Simulation summary

[GAM] AuBiTe2 [R-3m]: C44 = -11.53 GPa
[SevenNet-l3i5+D3(BJ) (machine-learned potential)] GaAsSiTe [P3m1]: C44 = 16.69 GPa, VRH Poisson's ratio = 0.313
[SevenNet-0 (machine-learned potential)] Mg3Rh2Ba [#191] (remark: doubtful: it relaxed to a cell whose proportions differ from the given one's by over 8%): C44 = 40.98 GPa, VRH Poisson's ratio = 0.329, polycrystalline longitudinal sound velocity = 4.325 km/s, S-wave velocity of the polycrystalline material = 2.185 km/s, Debye temperature from elastic constants = 258.7 K
[PET-OMAD-S+D3(BJ) (machine-learned potential)] ZnSb2Te [#160]: C44 = 25.02 GPa, VRH Poisson's ratio = 0.278
[PET-OMat-S (machine-learned potential)] Ti2GaN [R-3m]: C44 = 79.91 GPa, VRH Poisson's ratio = 0.257, polycrystalline longitudinal sound velocity = 6.686 km/s, S-wave velocity of the polycrystalline material = 3.825 km/s, Debye temperature from elastic constants = 535.5 K
[DFT (PBEsol)] ordered InP0.25As0.5Sb0.25 [#160]: C44 = 21.95 GPa, VRH Poisson's ratio = 0.304, Vickers hardness predicted by an empirical model = 3.642 GPa, polycrystalline longitudinal sound velocity = 3.963 km/s, S-wave velocity of the polycrystalline material = 2.104 km/s, Debye temperature from elastic constants = 227.8 K
[SevenNet-l3i5 (machine-learned potential)] Li2BaSrSb2 [P-4m2] (remark: doubtful: the cell is unstable against strain in DFT): C44 = 2.17 GPa, VRH Poisson's ratio = 0.420, polycrystalline longitudinal sound velocity = 3.071 km/s, S-wave velocity of the polycrystalline material = 1.141 km/s, Debye temperature from elastic constants = 117.4 K
[MACE-MPA-0 (machine-learned potential)] PdTiZr [#129]: C44 = 47.70 GPa, VRH Poisson's ratio = 0.369, polycrystalline longitudinal sound velocity = 4.767 km/s, S-wave velocity of the polycrystalline material = 2.170 km/s, Debye temperature from elastic constants = 277.0 K
[MACE-MPA-0 (machine-learned potential)] AlMnCr [#107]: C44 = 116.1 GPa, VRH Poisson's ratio = 0.230, polycrystalline longitudinal sound velocity = 6.812 km/s, S-wave velocity of the polycrystalline material = 4.032 km/s, Debye temperature from elastic constants = 577.9 K
[DFT (PBEsol)] bcc Rb: C44 = 2.04 GPa, VRH Poisson's ratio = 0.357 [observed: C44 = 1.71 GPa (cubic, single crystal, 170 K), Poisson's ratio = 0.29 (bcc)]
[PET-MAD-S 1.6 (machine-learned potential)] ordered AlAs0.5Sb0.5 [#160]: C44 = 29.46 GPa, VRH Poisson's ratio = 0.266, Vickers hardness predicted by an empirical model = 4.834 GPa, polycrystalline longitudinal sound velocity = 5.026 km/s, S-wave velocity of the polycrystalline material = 2.837 km/s, Debye temperature from elastic constants = 316.5 K
[MACE-MPA-0 (machine-learned potential)] ordered Hf1.5Zr0.5BS [#156]: C44 = 112.2 GPa, VRH Poisson's ratio = 0.226, polycrystalline longitudinal sound velocity = 5.737 km/s, S-wave velocity of the polycrystalline material = 3.414 km/s, Debye temperature from elastic constants = 445.9 K
[PET-OMAD-S (machine-learned potential)] ordered Ba0.5Ca0.5AuAg [#164]: C44 = 15.81 GPa, VRH Poisson's ratio = 0.342, polycrystalline longitudinal sound velocity = 2.943 km/s, S-wave velocity of the polycrystalline material = 1.444 km/s, Debye temperature from elastic constants = 165.7 K
[PET-OMat-S (machine-learned potential)] MoTaHf2C4 [#139]: C44 = 171.7 GPa, VRH Poisson's ratio = 0.216, polycrystalline longitudinal sound velocity = 6.580 km/s, S-wave velocity of the polycrystalline material = 3.959 km/s, Debye temperature from elastic constants = 576.1 K
[PET-MAD-S 1.6 (machine-learned potential)] ordered In0.8Ga0.2P0.2Sb0.8 [#160]: C44 = 20.51 GPa, VRH Poisson's ratio = 0.290, Vickers hardness predicted by an empirical model = 3.438 GPa, polycrystalline longitudinal sound velocity = 3.754 km/s, S-wave velocity of the polycrystalline material = 2.041 km/s, Debye temperature from elastic constants = 213.9 K
[SevenNet-0 (machine-learned potential)] Ta2SiC [P63/mmc]: C44 = 118.9 GPa, VRH Poisson's ratio = 0.348, polycrystalline longitudinal sound velocity = 5.299 km/s, S-wave velocity of the polycrystalline material = 2.558 km/s, Debye temperature from elastic constants = 354.7 K